[DFT (PBEsol)] GeSi2 [I41/amd], +2% uniaxial strain along [100]: computed band-gap energy = 0.21 eV
[HSEsol] AgCuNb4 [P4mm, #99]: computed band-gap energy = 0.00 eV